First-principles data

According to DD-PBE0 on HSE06 geometries, Li on Ga's site next to Sc on Ga's site in wurtzite GaN [P63mc] (charge 0, spin 1, about Cs symmetry) has a total spin-up minus spin-down population of the Ga atoms of -0.03 electrons, a total spin-up minus spin-down population of the Li atoms of 0.06 electrons, a total spin-up minus spin-down population of the N atoms of 1.97 electrons and a total spin-up minus spin-down population of the Sc atoms of 0.01 electrons.

According to DD-PBE0 on HSE06 geometries, Si on Ga's site next to Te on P's site in zinc-blende GaP [F-43m] (charge +1, spin 1/2, about C3v symmetry) (remark: this charge is never the stable one) has a total spin-up minus spin-down population of the Ga atoms of 0.29 electrons, a total spin-up minus spin-down population of the P atoms of 0.28 electrons, a total spin-up minus spin-down population of the Si atoms of 0.39 electrons and a total spin-up minus spin-down population of the Te atoms of 0.03 electrons.